We ran PBEsol on HSE06 geometries on a Ru-for-Hf substitution (Ru(Hf)) in monoclinic hafnium dioxide (charge +2, spin 1, about C1 symmetry) and found that its spin population summed over all Hf atoms is 0.02 electrons, its spin population summed over all O atoms is 0.81 electrons and its spin population summed over all Ru atoms is 1.17 electrons.